Computed values

Compound & Symmetry & Case & Theory & Remark & Surface energy [J m-2] \\
\hline
MgCd2S3 & Cmc21 & (100) surface, 6.1 Å film & HSEsol+SOC & doubtful: it includes the strain energy of another functional's geometry & 0.48 \\